Calculated properties

Within r2SCAN meta-GGA, the (130) surface of PdZnIn in Cmcm is found to have a vacuum work function of 4.22 eV. DyClF2 in Cmcm was studied in optB86b-vdW, where its cell volume per atom equals 15.5 Å3/atom. Within r2SCAN meta-GGA, Zn15CaSi8O40 in P1 is found to have a modulus of rigidity (G) of 30 GPa and a Young's modulus of elasticity of 81 GPa. 1T-rhodium ditelluride was studied in r2SCAN+D4, where its crystal elongation from the Wulff construction equals 1, its flatness of the equilibrium crystal shape equals 2, its dominant facet family's share of the equilibrium crystal shape (ECS) area equals 40 %, its surface energy weighted by Wulff facet area fractions equals 0.61 J m-2, its energy of formation for a particle 5 nanometres in size equals -0.308 eV per atom and its sphericity of the Wulff shape equals 0.85. Within r2SCAN+rVV10, the (010) surface of Li2In2SiSe6 in Cc is found to have a semilocal EA of 4.51 eV and a semilocal ionisation potential IP = E_vac − E_V of 6.44 eV. AlGaAg2O4 in P2/c was studied in r2SCAN meta-GGA, where its modulus of rigidity (G) equals 56 GPa and its Young's modulus of elasticity equals 150 GPa. Within r2SCAN meta-GGA, Mo5Ti in C2/m is found to have a formation enthalpy of -0.12 eV per atom. The (210) face of AgS2 in Pa-3 was studied in r2SCAN meta-GGA, where its surface energy equals 0.42 J m-2. The (301) face of CdPr2Si2 in P4/mbm was studied in r2SCAN meta-GGA, where its vacuum work function equals 3.33 eV. The (20-21) face of Sn2GaNi3 in P6/mmm (spin-unpolarized) was studied in r2SCAN meta-GGA, where its surface energy equals 1.22 J m-2. hexagonal Sc3In in P63/mmc was studied in r2SCAN meta-GGA, where its modulus of rigidity (G) equals 43 GPa and its Young's modulus of elasticity equals 107 GPa. Within r2SCAN meta-GGA, the (010) face of sodium zinc orthosilicate in Pc (on: cation) is found to have a H2O adsorption energy at a metal or metalloid cation site of -0.99 eV, a NH3 adsorption energy at a metal or metalloid cation site of -0.89 eV and a relative energy of adsorption ΔE_ad(H2O) − ΔE_ad(NH3) at a surface metal or metalloid ion of -0.09 eV.